Calculated properties

1. polar orthorhombic (Pca21) ZrO2 with Al on 3.12% of the cation sites, Ga on 3.12% of the cation sites and compensating vacancies on 1.56% of the O sites, stress-free, one quasi-random Zr30AlGaO63 cell, lowest unconstrained path found for polarization reversal in 32 formula units: r2SCAN+rVV10 V/N_cation at the transition state 33.82 Å³, theoretical electronic band gap (at the transition state) 3.94 eV
2. polar orthorhombic Hf0.5Zr0.5O2 (space group 29) with cation-site Al at 6.25% and compensating O vacancies on 1.56% of the O sublattice, (111) film at -2% biaxial strain, one quasi-random Hf15Zr15Al2O63 cell, uniform polarization reversal with oxygen crossing the cation planes, through Pbcm: r2SCAN+rVV10 (remark: the polar phase is strongly distorted) V/N_cation at the transition state 31.89 Å³, theoretical electronic band gap (at the transition state) 3.82 eV
3. wurtzite Ga0.75Sc0.25N with Gd on 2.08% of the cation sites, stress-free, one quasi-random Ga35Sc12GdN48 cell: r2SCAN+rVV10 volume/cation 24.25 Å³, ratio of the c to the a lattice parameter 1.587, mean wurtzite internal parameter u 0.3841
4. wurtzite Al0.75Sc0.25N alloyed with La at 8.33% of the cation sites, (0001) film at 0% biaxial strain, one quasi-random Al32Sc12La4N48 cell, uniform polarization reversal through the layered hexagonal structure: r2SCAN+rVV10 V/N_cation at the transition state 22.06 Å³, axial ratio c/a at the transition state 1.428, theoretical electronic band gap (at the transition state) 1.86 eV
5. vacancy-compensated Sr-doped HfO2 in the antipolar Pbca structure, 6.25% Sr on cation sites, 3.12% V_O on O sites, stress-free, one quasi-random Hf30Sr2O62 cell: r2SCAN+rVV10 volume/cation 33.53 Å³
6. Ca-Si co-doped wurtzite AlN with 8.33% Ca and 8.33% Si on the cation sites, (0001) film at -1% biaxial strain, one quasi-random Al40Ca4Si4N48 cell: r2SCAN+rVV10 volume/cation 21.21 Å³, ratio of the c to the a lattice parameter 1.630, mean wurtzite internal parameter u 0.3787, mean of the two in-plane normal stresses (positive in tension) -4.3 GPa
7. polar orthorhombic (Pca21) ZrO2 with Si on 6.25% of the cation sites, (001) film at -2% biaxial strain, one quasi-random Zr30Si2O64 cell, uniform polarization reversal with oxygen crossing the cation planes, through Pbcm: r2SCAN+rVV10 V/N_cation at the transition state 32.76 Å³, theoretical electronic band gap (at the transition state) 4.31 eV
8. tetragonal P42/nmc ZrO2 with Ca substituting 3.12% of the cation sites and charge-compensating vacancies on 1.56% of the O sites, stress-free, one quasi-random Zr31CaO63 cell: r2SCAN+rVV10 volume/cation 33.62 Å³
9. polar orthorhombic (Pca21) Hf0.5Zr0.5O2 with Ti on 9.38% of the cation sites, stress-free, one quasi-random Zr15Hf14Ti3O64 cell, uniform polarization reversal with the polar and spacer layers swapping roles: r2SCAN+rVV10 (remark: another path to the same state is lower) V/N_cation at the transition state 35.21 Å³, theoretical electronic band gap (at the transition state) 3.84 eV
10. Al0.67Sc0.33N in the rock-salt (B1) structure with O replacing 12.5% of the anions and 4.17% of the cation sites left vacant for charge compensation, stress-free, one quasi-random Al30Sc16N42O6 cell: r2SCAN+rVV10 volume/cation 18.66 Å³
11. polar orthorhombic ZrO2 (space group 29) with cation-site Sr at 3.12% and compensating O vacancies on 1.56% of the O sublattice, (001) film at -3% biaxial strain, one quasi-random Zr31SrO63 cell, uniform polarization reversal through the tetragonal structure: r2SCAN+rVV10 V/N_cation at the transition state 32.80 Å³, theoretical electronic band gap (at the transition state) 4.11 eV
12. polar orthorhombic HfO2 (space group 29) with cation-site Fe at 6.25% and compensating O vacancies on 1.56% of the O sublattice, stress-free, one quasi-random Hf30Fe2O63 cell, uniform polarization reversal with the polar and spacer layers swapping roles: r2SCAN+rVV10 (remark: another path to the same state is lower) V/N_cation at the transition state 35.02 Å³, theoretical electronic band gap (at the transition state) 2.04 eV
13. polar orthorhombic Hf0.5Zr0.5O2 (space group 29) with cation-site Ga at 6.25% and compensating O vacancies on 1.56% of the O sublattice, (001) film at -3% biaxial strain, one quasi-random Hf15Zr15Ga2O63 cell, uniform polarization reversal with oxygen crossing the cation planes, through Pbcm: r2SCAN+rVV10 V/N_cation at the transition state 31.93 Å³, theoretical electronic band gap (at the transition state) 3.80 eV
14. wurtzite AlN with Sc on 16.7% of the cation sites, (0001) film at +1% biaxial strain, one quasi-random Al40Sc8N48 cell, uniform polarization reversal through the layered hexagonal structure: r2SCAN+rVV10 V/N_cation at the transition state 19.64 Å³, axial ratio c/a at the transition state 1.369, theoretical electronic band gap (at the transition state) 2.38 eV
15. polar orthorhombic (Pca21) HfO2, (011) film at +3% biaxial strain: r2SCAN+rVV10 volume/cation 34.37 Å³, average polar distortion amplitude per anion, measured from the fluorite positions 0.250 Å, mean of the two in-plane normal stresses (positive in tension) 9.9 GPa
16. polar orthorhombic HfO2 (space group 29) with cation-site La at 6.25% and compensating O vacancies on 1.56% of the O sublattice, (111) film at -1% biaxial strain, one quasi-random Hf30La2O63 cell: r2SCAN+rVV10 volume/cation 33.44 Å³, average polar distortion amplitude per anion, measured from the fluorite positions 0.282 Å, mean of the two in-plane normal stresses (positive in tension) -3.6 GPa
17. tetragonal (P42/nmc) HfO2 with Zr on 50% of the cation sites, stress-free, one quasi-random Hf16Zr16O64 cell: r2SCAN+rVV10 volume/cation 33.27 Å³
18. antipolar orthorhombic (Pbca) Hf0.5Zr0.5O2 with Ce on 9.38% of the cation sites, stress-free, one quasi-random Zr15Hf14Ce3O64 cell: r2SCAN+rVV10 volume/cation 34.02 Å³
19. lanthanum- and germanium-doped Pca2_1 Hf0.5Zr0.5O2 with the two dopants on 6.25% and 3.12% of the cation sites respectively and 1.56% of the O sites vacant for charge compensation, stress-free, one quasi-random Zr15Hf14La2GeO63 cell, uniform polarization reversal with the polar and spacer layers swapping roles: r2SCAN+rVV10 (remark: includes an atom's hop to another site) V/N_cation at the transition state 34.24 Å³, theoretical electronic band gap (at the transition state) 4.17 eV
20. polar orthorhombic (Pca21) Hf0.5Zr0.5O2 with Si on 6.25% of the cation sites, (001) film at -3% biaxial strain, one quasi-random Hf15Zr15Si2O64 cell, lowest unconstrained path found for polarization reversal in 32 formula units: r2SCAN+rVV10 V/N_cation at the transition state 32.18 Å³, theoretical electronic band gap (at the transition state) 4.30 eV
21. Al0.67Sc0.33N:Zn (layered hexagonal, planarity enforced, Zn = 18.8% of cations, compensating V_N = 6.25% of N sites), stress-free, one quasi-random Al23Sc16Zn9N45 cell: r2SCAN+rVV10 volume/cation 22.54 Å³, ratio of the c to the a lattice parameter 1.235
22. polar orthorhombic ZrO2 (space group 29) with cation-site Zn at 9.38% and compensating O vacancies on 4.69% of the O sublattice, stress-free, one quasi-random Zr29Zn3O61 cell: r2SCAN+rVV10 volume/cation 33.81 Å³, average polar distortion amplitude per anion, measured from the fluorite positions 0.208 Å
23. polar orthorhombic (Pca21) ZrO2 with Y on 6.25% of the cation sites and compensating vacancies on 1.56% of the O sites, stress-free, one quasi-random Zr30Y2O63 cell, uniform polarization reversal with the polar and spacer layers swapping roles: r2SCAN+rVV10 V/N_cation at the transition state 34.27 Å³, theoretical electronic band gap (at the transition state) 4.01 eV
24. wurtzite AlN alloyed with B at 4.17% of the cation sites, (0001) film at +1% biaxial strain, one quasi-random Al46B2N48 cell, lowest unconstrained path found for polarization reversal in 48 formula units: r2SCAN+rVV10 V/N_cation at the transition state 20.87 Å³, axial ratio c/a at the transition state 1.598, theoretical electronic band gap (at the transition state) 4.36 eV
25. polar orthorhombic HfO2 (space group 29) with cation-site Al at 6.25% and compensating O vacancies on 1.56% of the O sublattice, (111) film at -2% biaxial strain, one quasi-random Hf30Al2O63 cell, uniform polarization reversal through the tetragonal structure: r2SCAN+rVV10 (remark: the polar phase is strongly distorted; the tetragonal structure is distorted) V/N_cation at the transition state 32.66 Å³, theoretical electronic band gap (at the transition state) 4.01 eV
26. non-polar Pbcn phase of Hf0.5Zr0.5O2 with 6.25% of the cations replaced by Sc and 1.56% of the O sites vacant for charge compensation, stress-free, one quasi-random Hf15Zr15Sc2O63 cell: r2SCAN+rVV10 volume/cation 36.46 Å³
27. polar orthorhombic Hf0.5Zr0.5O2 (space group 29) with cation-site La at 6.25% and compensating O vacancies on 1.56% of the O sublattice, (001) film at +3% biaxial strain, one quasi-random Hf15Zr15La2O63 cell, lowest unconstrained path found for polarization reversal in 32 formula units: r2SCAN+rVV10 V/N_cation at the transition state 35.61 Å³, theoretical electronic band gap (at the transition state) 3.91 eV
28. wurtzite GaN alloyed with Y at 33.3% of the cation sites, (0001) film at -2% biaxial strain, one quasi-random Ga32Y16N48 cell: r2SCAN+rVV10 volume/cation 25.99 Å³, ratio of the c to the a lattice parameter 1.626, mean wurtzite internal parameter u 0.3800, mean of the two in-plane normal stresses (positive in tension) -4.7 GPa
29. w-Al0.67Sc0.33N with Ca at 12.5% of the metal sites and charge-balancing vacancies at 4.17% of the N sites, stress-free, one quasi-random Al26Sc16Ca6N46 cell, uniform polarization reversal through the layered hexagonal structure: r2SCAN+rVV10 V/N_cation at the transition state 23.43 Å³, axial ratio c/a at the transition state 1.258, theoretical electronic band gap (at the transition state) 1.45 eV
30. polar orthorhombic (Pca21) HfO2 with In on 12.5% of the cation sites and Nb on 12.5% of the cation sites, stress-free, one quasi-random Hf24In4Nb4O64 cell, uniform polarization reversal through the tetragonal structure: r2SCAN+rVV10 (remark: the tetragonal structure is no minimum here, so the path may pass by others) V/N_cation at the transition state 33.36 Å³, theoretical electronic band gap (at the transition state) 3.63 eV
31. Pbcn Hf0.5Zr0.5O2, clamped to the polar phase's (001) plane at -3% biaxial strain, in its own lowest orientation, one quasi-random Hf16Zr16O64 cell: r2SCAN+rVV10 volume/cation 36.05 Å³, mean of the two in-plane normal stresses (positive in tension) -6.4 GPa
32. polar orthorhombic HfO2 (space group 29) with cation-site Gd at 6.25% and compensating O vacancies on 1.56% of the O sublattice, stress-free, one quasi-random Hf30Gd2O63 cell, lowest unconstrained path found for polarization reversal in 32 formula units: r2SCAN+rVV10 (remark: 4f levels left out) V/N_cation at the transition state 33.24 Å³, theoretical electronic band gap (at the transition state) 3.94 eV